Calculated properties

PdPtZr₆ in #200, neutral Zr-on-Pd antisite defect, 32-atom supercell, elemental reference states by PET-MAD-S 1.6 (machine-learned potential) -> formation energy 1.60 eV
La₂Ni₂Sn in #127, (1 0 0) surface plane, d_slab = 3.7 Å by HSE12 (remark: doubtful: it includes the strain energy of another functional's geometry) -> surface energy 1.08 J/m2
Cd₃MgSe₃Te in #156, (112̄0) surface plane, d_slab = 8.7 Å by DFT (PBEsol) -> electron affinity 4.05 eV
ordered ZnS₀.₂₅Se₀.₇₅ in #121, substitutional Br on the Se site (site 2 of 2), 1 out of 12 by PET-OMat-S+D3(BJ) (machine-learned potential) -> substitution energy 0.52 eV
NiSTe, two-dimensional crystal by DFT (PBEsol) (remark: doubtful) -> work function 4.35 eV
eulytine (Bi₄O₁₂Si₃), substitutional Hf on the Bi site, 1 out of 8 by hybrid DFT (HSE06) (remark: doubtful: it includes the strain energy of another functional's geometry) -> substitution energy -3.47 eV
AlCuNi₂ in #139, (1 0 0) surface plane, d_slab = 3.7 Å by DFT-LDA -> density of states within about 0.2 eV of the Fermi level 0.598 states/eV per atom
O₇PbTi₃ in #11, substitutional vanadium on the Ti site (site 3 of 3), 1 out of 12 by RS-DDH (remark: doubtful: differences from other cells or methods may come from unequal k-meshes, smearings or other settings) -> largest spin moment on one atom 0.779 μB
C₂InSnTi₄ in #187, (112̄0) surface plane, d_slab = 6.2 Å by HSE12s -> density of states within about 0.2 eV of the Fermi level 0.553 states/eV per atom
AlAu₃Ca₂Ga₄ in #21 by r2SCAN+SOC -> density of states within about 0.4 eV of the Fermi level 0.389 states/eV per atom
Cu2Ru3O8 in C2/m, (100) surface, 9.4 Å film by MACE-MPA-0 (machine-learned potential) -> surface energy 0.32 J/m2
N₂TaW in #156, (112̄0) surface plane, d_slab = 4.5 Å by hybrid DFT (HSE06) (remark: doubtful: the cells may differ in a second way, such as a distortion that only some of them made, so their differences needn't come from the stated change) -> density of states within about 0.2 eV of the Fermi level 0.185 states/eV per atom